Calculated properties

## AlSb, nitrogen at an interstitial site, using elemental reference phases for the atomic chemical potentials
HSE06 results
remark: a lower state may be missing; not checked against measurements
formation energy ΔE_f with the Fermi level at the center of the bandgap: 1.66 eV
favoured charge state with the Fermi energy at the middle of the band gap: -1 e
ΔE_f(q = +1) with the Fermi energy at the VBM: 1.75 eV
ΔE_f(q = 0) with the Fermi energy at the VBM: 1.79 eV
ΔE_f(q = -1) with the Fermi energy at the VBM: 2.54 eV
ΔE_f(q = -3) with the Fermi energy at the VBM: 4.65 eV

## tungstenite (WS2) in No. 194, tin dopant on a tungsten site, using elemental reference phases for the atomic chemical potentials
r2SCAN+rVV10 with HSE06 band edges results
remark: not checked against measurements
formation energy ΔE_f with the Fermi level at the center of the bandgap: 4.92 eV
favoured charge state with the Fermi energy at the middle of the band gap: -1 e